With r2SCAN shifted to the HSE06 gap, we obtain for rhombohedral Np₃PaNa₃S₈ (#166) an ordinary refractive index at 589 nm of 3.00 and a c-axis refractive index at 589 nm of 2.14.
Calculations on monoclinic PuRh₂Li₃S₆ (#12) with r2SCAN shifted to the HSE06 gap yield a n(589 nm) at 54° from c of 2.97, a refractive index for 589 nm light polarised at an angle of 39° to the b-axis of 3.04 and a n(589 nm) at 40° from c of 3.13.
Calculations on monoclinic C₁₂H₁₂CoS (#5) with r2SCAN+rVV10 shifted to the HSE06 gap yield a refractive index nb at 589 nm of 1.94, a n(589 nm) at 59° from c of 2.16 and a refractive index at 589 nm in a direction 31° from the a axis of 2.77.
Calculations on Cs2LiNd(BO3)2 (Pbcm) with r2SCAN shifted to the HSE06 gap yield a refractive index na at 589 nm of 1.75, a refractive index nb at 589 nm of 1.73 and a c-axis refractive index at 589 nm of 1.73.
Calculations on tetragonal Cd₂La₂SbPO₂ (#99) with r2SCAN shifted to the HSE06 gap yield an ordinary refractive index at 589 nm of 3.71 and a c-axis refractive index at 589 nm of 3.63.
Calculations on rhombohedral Sn₂PbI₆ (#166) with r2SCAN+rVV10 shifted to the HSE06 gap yield an ordinary refractive index at 589 nm of 2.86 and a c-axis refractive index at 589 nm of 2.78.
With r2SCAN shifted to the HSE06 gap, we obtain for monoclinic PrSr₂SbO₆ (#14) a refractive index at 589 nm nearly normal to the ab plane of 1.90, a refractive index nb at 589 nm of 1.91 and a refractive index at 589 nm in a direction 10° from the a axis of 1.92.
Calculations on trigonal Nb₄Ti₃Ba₈O₂₄ (#156) with r2SCAN shifted to the HSE06 gap yield an ordinary refractive index at 589 nm of 2.23 and a c-axis refractive index at 589 nm of 2.19.